Simulation summary

The reaction Mg-O-H* + Hf(NMe2)4 → Mg-O-Hf(NMe2)3* + HNMe2 (next cycle's ligand exchange; following O-H* + MgCp2 → O-Mg(C5H5)* + CpH and then O-Mg(C5H5)* + H2O → O-Mg(OH)* + CpH; the grafted Mg is bonded to two O and one OH of the surface) on OH-terminated α-cristobalite SiO<sub>2</sub>(101), 4.9 single SiOH/nm² (slab model with a 1.63 nm² lateral cell) was studied in transition-state theory on rev-vdW-DF2//r2SCAN+rVV10 (remark: r2SCAN+rVV10 missed its lab check on barriers; a barrierless path may exist; a lower path may exist; other bonds change too; the products lie above the transition state; the reference surface relaxed to a lower form), where its log10 k (s⁻¹) for barrier crossing from the adsorbed state, 100 °C equals 6.1, its log10 k (s⁻¹) for barrier crossing from the adsorbed state, 200 °C equals 7.5, its log10 k (s⁻¹) for barrier crossing from the adsorbed state, 300 °C equals 8.4 and its log10 k (s⁻¹) for barrier crossing from the adsorbed state, 400 °C equals 9.0.
Within RPBE//r2SCAN+rVV10, the reaction AlI* + F* + SiI4(g) → AlI2* + SiFI3(g) at a top Al atom (originally bonded to 4 F and 2 O) on amorphous AlOF model (with surface reconstruction, 1.39 nm² surface cell) (remark: not checked against measurements; a state may be metastable; one site of one small amorphous model) is found to have an energy change on ligand uptake of 0.51 eV.
Within HISS, a Si-on-N antisite adjacent to a N vacancy in beta-trisilicon tetranitride (P6<sub>3</sub>/m, #176) (N sites with 3 Si ligands, mean bond length 1.73 Å, and 3 Si ligands, mean bond length 1.74 Å, net spin moment 0 μB when the charge is +2 and 1 μB when it is +1, metastable geometry at charge +2) (remark: this method missed its lab check) is found to have a charge-state transition level (+/2+) referenced to the VBM of 1.96 eV and a charge-state transition level (+/2+) under the CBM of 4.66 eV.
the gas-phase reaction In(acnac) → In + acnac (acnac: 4-methylamino-3-penten-2-onato) was studied in a collision-limit estimate on PBE0-D3(BJ) (remark: not checked against measurements; spin-orbit coupling is treated only roughly), where its log10(k∞,max/s⁻¹) at 200 °C equals -20.0, its log10(k∞,max/s⁻¹) at 300 °C equals -13.6 and its log10(k∞,max/s⁻¹) at 400 °C equals -9.1.
Within r2SCAN on r2SCAN+rVV10 geometries, an O atom (bonded to Mo) of intact adsorbed MoOCl4 on amorphous HfO<sub>2</sub> bearing 6.7 OH groups per square nanometer (areal coverage of 0.84 per square nanometer) (remark: one small patch, and a learned potential made the glass; at best metastable, as a reacted form is lower; a bond of the surface opens) is found to have a ground-state Bader charge of O of -0.73 e.
Within DFT-r2SCAN, an O atom (bonded to 2 In, 1 Ga and 1 Zn; to 1 In, 1 Ga and 1 Zn without the defect; 2.42 Å from the defect) at an O vacancy holding two H (charge +2; as one H on metal and a hydroxyl; the missing O was bonded to 1 In, 2 Ga and 1 Zn; nearest metals Zn at 1.8 Å, In at 2.0 Å, Ga at 2.4 Å, Ga at 2.8 Å and Ga at 3.2 Å) in amorphous phase of In-Ga-Zn-O with 1:2:1 cation stoichiometry (remark: not checked against measurements; a learned potential made the glass; includes a lasting rearrangement of the glass; without the cell's charged background, about 0.2 eV higher per unit of positive charge; with the core hole its sign may differ) is found to have an initial-state ΔBE(O 1s) vs. the O mean in the defect-free film of -0.31 eV and a change in the atom's initial-state O 1s binding energy on introducing the defect of 0.25 eV.
Within ωB97M-V/C-PCM//B3LYP-D4, the aqueous cleavage of the B-O bond of [B(OH)F2-OSiH3]⁻ (a cluster model of borosilicate glass) by H3PO4 (3 further explicit waters, etchant at 1 mol/L, dissociative path) (remark: this method missed its lab check; no saddle was found, so a constrained structure stands in for it) is found to have a ΔG<sub>TS2</sub> relative to the free reactants (B-O bond forming, T = 25 °C) of 57.6 kJ mol⁻¹.
tetragonal (P42/nmc) ZrO2 with La on 6.25% of the cation sites, Al on 6.25% of the cation sites and compensating vacancies on 3.12% of the O sites (stress-free, one quasi-random Zr28La2Al2O62 cell) was studied in DFT-r2SCAN (remark: not checked against measurements; the tetragonal cell is distorted, and is tetragonal only on average), where its one third of the trace of the optical dielectric tensor equals 4.91.
polar orthorhombic (Pca21) Hf0.5Zr0.5O2 with Gd on 12.5% of the cation sites and compensating vacancies on 3.12% of the O sites ((001) film at 0% biaxial strain, one quasi-random Hf14Zr14Gd4O62 cell, single domain, axis 1 the long one and 3 along the polarization as counted from fluorite) was studied in DFT-r2SCAN (remark: not checked against measurements), where its elastic constant C<sub>11</sub> equals 318 GPa, its elastic constant C<sub>22</sub> equals 369 GPa, its elastic constant C<sub>33</sub> equals 375 GPa, its elastic constant C<sub>23</sub> equals 129 GPa, its elastic constant C<sub>13</sub> equals 108 GPa and its elastic constant C<sub>12</sub> equals 135 GPa.
SnO<sub>2</sub> (tetragonal, P42/mnm) with 3.12% Br occupancy of the O site (1.7×10²¹ cm⁻³) (periodic array of neutral dopants, at the undoped r2SCAN lattice, site symmetry m, no spin-orbit coupling) was studied in TASK on r2SCAN geometries (remark: not checked against measurements; another form is close in energy, and other methods may prefer it), where its band velocity at the Fermi surface normalized to the undoped band's (corrected for the dopant array's band folding) equals 0.96, its unfolded spectral weight at the Fermi wave vector k<sub>F</sub> equals 93 %, its bromine admixture in the band at the Fermi energy equals 2.3 % and its band weight on replaced host atom (undoped, at FS) equals 1.5 %.
the surface dissociation step CH<sub>3</sub>CH(CH<sub>3</sub>)NH* + * → CH<sub>3</sub>CH(CH<sub>3</sub>)N* + H* on Ni/Si-terminated NiSi(111) was studied in harmonic transition-state theory on r2SCAN+rVV10//rev-vdW-DF2 (remark: the same calculation in rev-vdW-DF2 missed its lab check on barriers), where its log10 of the forward rate coefficient in s⁻¹ at 200 °C equals 6.0, its log10 of the forward rate coefficient in s⁻¹ at 300 °C equals 7.2, its log10 of the forward rate coefficient in s⁻¹ at 400 °C equals 8.0 and its lg(k<sub>rev</sub>/s⁻¹) at 300 °C, site-normalised, unit coverages equals 3.4.
A Zn atom (bonded to 5 O; to 4 O without the defect; 3.50 Å from the defect) at an O vacancy (charge 0; the missing O was bonded to 4 In; nearest metals In at 1.9 Å, In at 2.2 Å, In at 2.6 Å, In at 2.7 Å and Zn at 3.2 Å) in amorphous phase of In-Ga-Zn-O with 2:1:1 cation stoichiometry was studied in HSE06 on r2SCAN geometries (remark: such values missed their lab check; a learned potential made the glass; the sign means little, as η is near 1), where its ⁶⁷Zn quadrupolar coupling constant C_Q equals -27.2 MHz.